| Compound | Space group | Functional | Incompressibility [GPa] | measured |
|---|---|---|---|---|
| BaCaMgP2 | No. 36 | r2SCAN meta-GGA | 47 | - |
| Cd4ZnS5 | No. 160 | r2SCAN+rVV10 | 65 | - |
| BiGaO3 | Pcca | r2SCAN+rVV10 | 99 | - |
| Heusler Ni2FeAl | - | r2SCAN meta-GGA | 182 | - |
| wurtzite GaN | P63mc | r2SCAN+rVV10 | 201 | bulk modulus = 180 GPa |
| KFeH4P4O14 | No. 2 | r2SCAN+U+rVV10 | 41 | - |
| CaAl2O4 | P21/m | r2SCAN meta-GGA | 169 | - |
| Cu2AlBSe4 | No. 82 | r2SCAN meta-GGA | 83 | - |